SiH2Cl/Si-terminated CoSi2(111) with an Cl precoverage of 9.0 nm⁻², surface cell area 1.12 nm²
functional: rev-vdW-DF2
remark: this method missed its lab check on clean surfaces; may include a further rebuilding of the surface
formation energy (against SiH4(g), HCl(g) and H2(g)): -0.28 eV
change in adsorption energy from the clean surface (positive if weaker): 1.47 eV

CH2CHCC(ads) on Ni2Al3(10-11) with Al termination
functional: optB88-vdW//rev-vdW-DF2
remark: the same calculation in rev-vdW-DF2 missed its lab check
formation energy (against CH4(g) and H2(g)): 3.97 eV

cyclo[CCH2CH2CHCHCH2CH2CH] on the Al/Cu-terminated θ-CuAl2(101) surface
functional: RPBE//rev-vdW-DF2
remark: the same calculation in rev-vdW-DF2 missed its lab check
formation energy (against CH4(g) and H2(g)): 9.75 eV

Al(CH3)3F adsorbed on Al-terminated D023-ZrAl3(110)
functional: optB88-vdW//rev-vdW-DF2
remark: the same calculation in rev-vdW-DF2 missed its lab check
formation energy (against Al(s), CH4(g), HF(g) and H2(g)): -1.22 eV

an O vacancy near the interface of orthorhombic HfO2(100) on amorphous Al2O3, 5.1 Å into the amorphous Al2O3 from interface 2, at a site bonded to 3 Al, Fermi level at the VBM of orthorhombic HfO2, against O2 molecules
functional: r2SCAN
remark: one site in one model; a lower structure may be missing; not checked against measurements
formation energy (charge +2): 1.73 eV

interstitial H atom near the interface of a SiO2 layer on Si(001), 0.5 Å into the Si from interface 1, bonded to 1 O at charge +1, bonded to 1 Si at charge -1, Fermi level at the VBM of Si, against H2 molecules
functional: r2SCAN
remark: one site in one model; not checked against measurements
formation energy (charge 0): 1.27 eV

NiCl adsorbed on Ni-terminated δ-Ni2Si(100) (axes b < a < c) precovered with 15.3 Si per nm², 1.05 nm² cell
functional: RPBE//rev-vdW-DF2
remark: the same calculation in rev-vdW-DF2 missed its lab check on clean surfaces; a bond is so stretched that an adsorbate may be little more than its pieces
formation energy (against Ni(s), HCl(g) and H2(g)): -1.08 eV
change in adsorption energy from the clean surface (positive if weaker): -0.06 eV

Hf(NH)(N(CH3)2)3 on HfN(100) (Hf/N-terminated)
functional: RPBE//rev-vdW-DF2
remark: the same calculation in rev-vdW-DF2 missed its lab check
formation energy (against Hf(s), CH4(g), NH3(g) and H2(g)): 3.54 eV

SiH2Cl adsorbed on Si-terminated tetragonal WSi2(112) precovered with 6.4 Br per nm², 1.24 nm² cell
functional: rev-vdW-DF2
remark: this method missed its lab check on clean surfaces; the surface itself rearranges; the layer rearranges into a higher form than its reference, and a lower one may exist; the layer has a lower arrangement that the search missed
formation energy (against SiH4(g), HCl(g) and H2(g)): -0.96 eV
change in adsorption energy from the clean surface (positive if weaker): 0.74 eV

C2H5 adsorbed on the Rh(111) surface with 1.9 preadsorbed Cp ligands per nm², surface cell area 1.57 nm²
functional: r2SCAN+rVV10//rev-vdW-DF2
remark: the same calculation in rev-vdW-DF2 missed its lab check on clean surfaces; the slab's lower magnetic state isn't used
formation energy (against CH4(g) and H2(g)): 1.00 eV

CH3CC adsorbate on the RhAl(110) slab with mixed Al–Rh termination and a pre-existing adlayer of 4.9 AlCl units per nm², surface cell area 1.01 nm²
functional: r2SCAN+rVV10//rev-vdW-DF2
remark: the same calculation in rev-vdW-DF2 missed its lab check on clean surfaces
formation energy (against CH4(g) and H2(g)): 4.29 eV
change in adsorption energy from the clean surface (positive if weaker): 0.53 eV

Al on Si's site near the interface of pseudomorphic Si0.75Ge0.25 on Si(001), 2.1 Å into the Si0.75Ge0.25 from interface 1, at a site bonded to 4 Si, Fermi level at the VBM of Si0.75Ge0.25, against fcc Al and Si
functional: r2SCAN
remark: one site in one model; not checked against measurements
formation energy (charge -1): 0.84 eV

V_Al near the Si3N4/Al0.25Ga0.75N interface on the polar faces of Al0.25Ga0.75N, 1.4 Å into the Al0.25Ga0.75N from interface 2, the N face, (000-1), of Al0.25Ga0.75N against Si3N4, at a site bonded to 4 N, Fermi level at the VBM of Al0.25Ga0.75N, against fcc Al
functional: r2SCAN
remark: one site in one model; includes a wider rearrangement of the stack; not converged with the cell's size; not checked against measurements
formation energy (charge -2): 11.02 eV
formation energy (charge -3): 12.89 eV

Al replacing In near the interface of an amorphous Al2O3 layer on amorphous In3GaZn2O8, 6.6 Å into the amorphous In3GaZn2O8 from interface 1, at a site bonded to 6 O, Fermi level at the VBM of amorphous In3GaZn2O8, against fcc Al and tetragonal In
functional: HSE06
remark: one site in one model; a hybrid's energy for a metal is a doubtful reference; not checked against measurements
formation energy (charge 0): -3.35 eV

a-La2O3/a-SiO2 interface with a nearby oxygen vacancy, 0.5 Å from interface 1 in a-La2O3, coordinated by 2 La and 1 Si, EF at the a-La2O3 VBM, chemical potential referenced to O2 molecules
functional: HSE06
remark: one site in one model; a nearby site is lower; a lower state of another sort isn't counted; not converged with the cell's size; a lower structure may be missing; not checked against measurements
formation energy (charge +2): 2.13 eV

Ir(C2H4)2Cp adsorbed on Ir(111) precovered with 1.9 (Cp) per nm², 1.61 nm² cell
functional: optB88-vdW//rev-vdW-DF2
remark: the same calculation in rev-vdW-DF2 missed its lab check on clean surfaces; the layer has a lower arrangement that the search missed
formation energy (against Ir(C2H4)2Cp(g)): -1.22 eV

interstitial H near the interfaces of the HfO2/SiO2 stack on Si(001), 1.3 Å into the amorphous HfO2 from interface 3, the second interface of SiO2 with HfO2, bonded to 1 O at charge +1, bonded to 2 Hf at charge -1, Fermi level at the VBM of Si, against H2 molecules
functional: HSE06
remark: one site in one model; includes a wider rearrangement of the stack; not converged with the cell's size; not checked against measurements
formation energy (charge -1): 0.50 eV

O at an interstitial site in amorphous In-Ga-Zn oxide (In:Ga:Zn = 3:1:1 at. ratio), where, in charge state 0, a peroxide bond joins an O lying 1.99 Å from Zn and 2.18 Å from In to an O lying 2.15, 2.24 and 2.64 Å from three In atoms, EF at the conduction band bottom, referenced to half the energy of O2
functional: HISS
remark: a learned potential made the glass; not checked against measurements, and a related check on crystals missed; a single hole may be bound too weakly; one site in one model
formation energy (charge -1): 0.14 eV

Cl on O's site in amorphous In-Ga oxide (In:Ga = 2:1), at an O site originally bonded to Ga at 1.87 Å, Ga at 1.89 Å, In at 2.41 Å, In at 2.47 Å, Fermi level at the conduction band minimum, against ½Cl2 and ½O2
functional: r2SCAN
remark: a learned potential made the glass; not checked against measurements; one site in one model; includes a lasting rearrangement of the glass
formation energy (charge +1): 1.79 eV

CH2 on Si-terminated NbSi2(10-12) with a preadsorbed CH3 density of 7.8 × 10¹⁴ cm⁻², surface cell area 1.53 nm²
functional: RPBE//rev-vdW-DF2
remark: the same calculation in rev-vdW-DF2 missed its lab check on clean surfaces; the surface itself rearranges; an adsorbed state may be short-lived; may include a further rebuilding of the surface
formation energy (against CH4(g) and H2(g)): 1.71 eV
change in adsorption energy from the clean surface (positive if weaker): 0.81 eV

Sc(N(CH3)2) adsorbed on Sc/Si-terminated ScSi(010) (axes c < a < b)
functional: optB88-vdW//rev-vdW-DF2
remark: the same calculation in rev-vdW-DF2 missed its lab check
formation energy (against Sc(s), CH4(g), NH3(g) and H2(g)): 1.09 eV

In_As in the vicinity of the HfO2/InAs(001) (In-terminated) interface, 5.0 Å into the InAs from interface 2, the lower cation-terminated (001) face of InAs against HfO2, at a site bonded to 4 In, Fermi level at the VBM of InAs, against tetragonal In and grey As
functional: HISS
remark: one site in one model; includes a wider rearrangement of the stack; a hybrid's energy for a metal is a doubtful reference; not checked against measurements
formation energy (charge +3): 2.46 eV

cyclo-CH2CH2CH2CH2CH2CH2CH2CH adsorbed on Pt(111)
functional: rev-vdW-DF2
remark: this method missed its lab check
formation energy (against CH4(g) and H2(g)): 5.02 eV

Mo(NH2)(PF3)4 adsorbed on Mo/N-terminated β-Mo2N(001)
functional: r2SCAN+rVV10//rev-vdW-DF2
remark: the same calculation in rev-vdW-DF2 missed its lab check; some starts fell apart, so it may be short-lived
formation energy (against Mo(s), HF(g), PH3(g), NH3(g) and H2(g)): -12.51 eV

an As vacancy near the interface of Al2O3 on Ga-terminated GaAs(001), 4.7 Å into the GaAs from interface 1, the upper cation-terminated (001) face of GaAs against Al2O3, at a site bonded to 4 Ga, Fermi level at the VBM of GaAs, against grey As
functional: HISS
remark: one site in one model; not checked against measurements
formation energy (charge +2): 3.26 eV
formation energy (charge +1): 3.31 eV
formation energy (charge 0): 4.28 eV
formation energy (charge -1): 5.21 eV

interstitial H near the SiO2/4H-SiC interfaces on both polar faces (model 3), 4.7 Å into the 4H-SiC from interface 2, the C face, (000-1), of 4H-SiC against SiO2, bonded to 1 C at charge +1, bonded to 3 Si at charge -1, Fermi level at the VBM of 4H-SiC, against H2 molecules
functional: HSE06
remark: one site in one model; not checked against measurements
formation energy (charge +1): 0.63 eV
formation energy (charge 0): 3.00 eV
formation energy (charge -1): 4.31 eV

interstitial H near the interface of amorphous SiO2 on β-Ga2O3(010), 1.6 Å into the amorphous SiO2 from interface 2, bonded to 1 O at charge +1, bonded to 1 Ga at charge -1, Fermi level at the VBM of β-Ga2O3, against H2 molecules
functional: HISS
remark: one site in one model; its depth differs with its charge; not checked against measurements
formation energy (charge -1): 4.32 eV

F on O's site in amorphous In-Ga-Zn oxide (In:Ga:Zn = 1:4:1), at an O site originally bonded to Ga at 1.81 Å, Ga at 1.91 Å, In at 2.12 Å, Fermi level at the conduction band minimum, against ½F2 and ½O2
functional: r2SCAN
remark: a learned potential made the glass; not checked against measurements; one site in one model
formation energy (charge +1): -1.21 eV

HCOO adsorbed on Ru(0001) precovered with 2.9 CH2CHCH2 per nm², 1.02 nm² cell
functional: optB88-vdW//rev-vdW-DF2
remark: the same calculation in rev-vdW-DF2 missed its lab check on clean surfaces
formation energy (against H2O(g), CH4(g) and H2(g)): 0.28 eV
change in adsorption energy from the clean surface (positive if weaker): -0.26 eV

Ir(CH2CHCH) adsorbed on Si-terminated IrSi(011) (b < a < c) precovered with 2.5 Cl nm⁻², surface cell area 1.57 nm²
functional: RPBE//rev-vdW-DF2
remark: the same calculation in rev-vdW-DF2 missed its lab check on clean surfaces
formation energy (against Ir(s), CH4(g) and H2(g)): 4.19 eV
change in adsorption energy from the clean surface (positive if weaker): 0.00 eV

Mo(C6H6) adsorbed on Mo(110) with an O precoverage of 11.4 nm⁻², surface cell area 1.75 nm²
functional: rev-vdW-DF2
remark: this method missed its lab check on clean surfaces; the layer rearranges into a higher form than its reference, and a lower one may exist; the layer has a lower arrangement that the search missed
formation energy (against Mo(s), CH4(g) and H2(g)): 6.08 eV

extra O atom at an interstitial site near the amorphous HfO2/amorphous InGaZn4O7 interface, depth 0.1 Å from interface 2 into amorphous HfO2, bonded to 1 O (charge +2), to 2 Hf + 1 In (charge -2), EF at VBM(a-InGaZn4O7), relative to gas-phase O2 molecules
functional: r2SCAN
remark: one site in one model; the defect moves or rebonds away from this site; not converged with the cell's size; not checked against measurements
formation energy (charge -2): 2.12 eV